BaZnGa in P4/nmm | PBEsol (remark: doubtful: the average over energy may be far from the value at the Fermi level itself, and can even change the other way) | density of states within about 0.2 eV of the Fermi energy: 0.597 states/eV per atom
AgHS in Aem2, (100) biaxial strain, ε = +1.5% | PET-OMat-S+D3(BJ) (machine-learned potential) | lowest zone-centre optic mode frequency (negative when imaginary): 40.34 cm⁻¹